| crystal | symmetry | theory | bulk modulus [GPa] |
|---|---|---|---|
| InAlSe3 | Cc | PBEsol | 29 |
| Ta$_2$Nb$_3$Au | Cmmm | SevenNet-l3i5 (machine-learned potential) | 180 |
| YIn2N3 | Immm | PET-MAD-S 1.6 (machine-learned potential) | 160 |
| Mn$_2$CoCu$_3$Ni$_2$ | Fmmm | PET-OMat-S (machine-learned potential) | 151 |